monoclinic CmSeBr (P2₁/c, No. 14) by r²SCAN+rVV10 -> average Bader volume of Cm 20.4 Å3, mean Bader atomic volume of selenium 32.4 Å3, mean Bader atomic volume of bromine 35.3 Å3
monoclinic Fr₂LiF₃ (C2/m, No. 12) by r²SCAN -> mean Bader atomic volume of francium 38.1 Å3, mean Bader atomic volume of lithium 3.0 Å3, mean Bader atomic volume of fluorine 17.7 Å3
orthorhombic SrNdCuS₃ (Pnma, No. 62) by r²SCAN -> mean Bader atomic volume of strontium 18.9 Å3, mean Bader atomic volume of neodymium 18.6 Å3, mean Bader atomic volume of copper 13.7 Å3, mean Bader atomic volume of sulfur 29.0 Å3
orthorhombic sodium chromate(VI) (Cmcm, No. 63) by r²SCAN -> mean Bader atomic volume of sodium 8.6 Å3, mean Bader atomic volume of chromium 7.2 Å3, mean Bader atomic volume of oxygen 17.6 Å3
Sr2As6O11 (P1) by r²SCAN -> mean Bader atomic volume of strontium 17.2 Å3, mean Bader atomic volume of arsenic 17.4 Å3, mean Bader atomic volume of oxygen 14.7 Å3
NaRaTiNbO6 (F-43m) by r²SCAN -> mean Bader atomic volume of sodium 9.1 Å3, mean Bader atomic volume of radium 22.0 Å3, mean Bader atomic volume of titanium 7.0 Å3, mean Bader atomic volume of niobium 9.0 Å3, mean Bader atomic volume of oxygen 13.5 Å3
monoclinic Mg₅Ga₄ (C2/m, No. 12) by r²SCAN -> mean Bader atomic volume of magnesium 7.6 Å3, mean Bader atomic volume of gallium 35.5 Å3
orthorhombic TiV₂Rh₅ (Pbam, No. 55) by r²SCAN -> mean Bader atomic volume of titanium 8.7 Å3, mean Bader atomic volume of vanadium 9.6 Å3, mean Bader atomic volume of rhodium 16.7 Å3
monoclinic Ti₂Ir₂BiSb (Pm, No. 6) by r²SCAN -> mean Bader atomic volume of titanium 11.0 Å3, mean Bader atomic volume of iridium 25.1 Å3, mean Bader atomic volume of bismuth 24.5 Å3, mean Bader atomic volume of antimony 22.5 Å3
hexagonal RaCdOSe (P6₃mc, No. 186) by r²SCAN+rVV10 -> mean Bader atomic volume of radium 30.8 Å3, mean Bader atomic volume of cadmium 21.4 Å3, mean Bader atomic volume of oxygen 18.4 Å3, mean Bader atomic volume of selenium 34.7 Å3
orthorhombic Cr₅MnCo₆ (Cmmm, No. 65) by r²SCAN -> mean Bader atomic volume of chromium 10.2 Å3, mean Bader atomic volume of manganese 10.6 Å3, mean Bader atomic volume of cobalt 12.5 Å3
tetragonal Ba₂CaMg (P4/mmm, No. 123) by r²SCAN -> mean Bader atomic volume of barium 40.6 Å3, mean Bader atomic volume of calcium 61.2 Å3, mean Bader atomic volume of magnesium 51.0 Å3
PbCoBr4 (Cmcm) by r²SCAN+U+rVV10 -> mean Bader atomic volume of lead 25.7 Å3, mean Bader atomic volume of cobalt 14.2 Å3, mean Bader atomic volume of bromine 37.9 Å3
hexagonal HfFe₆P₄ (P-6m2, No. 187) by r²SCAN -> mean Bader atomic volume of hafnium 12.4 Å3, mean Bader atomic volume of iron 10.0 Å3, mean Bader atomic volume of phosphorus 14.3 Å3
triclinic C₁₆H₁₆BrNO₃ (P-1, No. 2) by r²SCAN+rVV10 -> mean Bader atomic volume of carbon 10.0 Å3, mean Bader atomic volume of hydrogen 6.3 Å3, mean Bader atomic volume of oxygen 13.4 Å3, mean Bader atomic volume of nitrogen 15.1 Å3, mean Bader atomic volume of bromine 36.6 Å3
K2PbSnBr6 (R3) by r²SCAN+rVV10 -> mean Bader atomic volume of potassium 22.4 Å3, mean Bader atomic volume of lead 25.5 Å3, mean Bader atomic volume of tin 23.6 Å3, mean Bader atomic volume of bromine 43.0 Å3